Computed values

With RPBE, we obtain for the (111) facet of CeIn3 (space group Pm-3m, no. 221) a RPBE molecular adsorption energy of H2 of -0.09 eV. With RPBE, we obtain for the (101) facet of tetragonal CuRh2O4 a RPBE molecular adsorption energy of H2 of -0.65 eV. With RPBE, we obtain for the (001) facet of ZrFe2Si2 (space group I4/mmm, no. 139) a RPBE molecular adsorption energy of H2 of -0.11 eV.